First-principles data

compound	symmetry	case	method	result	measured
ordered In0.6Al0.4As	R3m, rhombohedral	+4.5% [0001] uniaxial strain, lateral dimensions fixed	DFT-HSE06	theoretical smallest direct gap 0.556 eV; energy relative to the unstrained cell 19.87 meV/atom; uniaxial stress, positive in tension 5.228 GPa	-
cadmium sulfide (CdS)	P4_2/mnm, tetragonal	-3.6% axial strain in the [110] direction	DFT-HSE06	theoretical smallest direct gap 1.907 eV	unstrained CdS (P63mc): band gap 2.4 eV (bulk)
Al2BP3	I-4m2, tetragonal	-	HSE06@PBE	theoretical smallest direct gap 1.809 eV	-
wurtzite beryllium oxide	-	-	DFT-r2SCAN	theoretical smallest direct gap 8.551 eV	band gap 10.59 eV (wurtzite)
Sn3HfO8	C2/m, monoclinic	-	DFT-HSE06	theoretical smallest direct gap 3.771 eV	-
ZnSnP2	P-4m2	-	evGW@r2SCAN	theoretical smallest direct gap 1.511 eV	ZnSnP2 (chalcopyrite, I-42d): band gap 1.45 eV (300 K, direct, undoped)
In2Ga4NP4As	P1, triclinic	-0.5% (100) biaxial strain	DFT-HSE06	theoretical smallest direct gap 1.089 eV; energy relative to the unstrained cell 0.516 meV/atom; mean in-plane stress, positive in tension -0.808 GPa	-
CsRb2TaSe4	I-42m, tetragonal	-	v2-sregTM	theoretical smallest direct gap 2.216 eV	-